Computed values

Al(CH3)2Cl adsorbed on the CO-precovered Al-terminated RuAl(100) surface (11.2 CO/nm²), simulation cell of 1.07 nm² in the surface plane
functional: rev-vdW-DF2
remark: this method missed its lab check on clean surfaces
E_ads (negative if bound): -0.31 eV

fluorinated bixbyite In2O3(111), with 3.4 F per nm², ligand transfer F* + HBr → Br* + HF, which hands Br to a top In atom (originally bonded to 3 O and 3 F), 1.78 nm² cell
functional: RPBE//r2SCAN+rVV10
remark: not checked against measurements; the reagent may bind far more strongly at the surface's O
E_ads before reaction (negative = bound): 0.15 eV

clean (10-10)-oriented AlN surface, F atom (bonded to B) of intact adsorbed BF3, surface coverage 1.08 nm⁻²
functional: PBEsol ΔSCF on r2SCAN+rVV10 geometries
remark: not checked against measurements; at best metastable, as a reacted form is lower; a bond of the surface opens
F 1s core-level shift (CLS) from the line of F bound to B in gas-phase BF3: -3.69 eV

reaction MoHCp(CO)3* → MoH(CO)3* + (Cp)* on Mo(110) precovered with 1.7 (Cp) per nm², simulation cell of 1.75 nm² in the surface plane
functional: rev-vdW-DF2
remark: this method missed its lab check on clean surfaces' barriers; only an estimate, as no saddle converged
saddle-point energy with respect to the gaseous reactant: -2.76 eV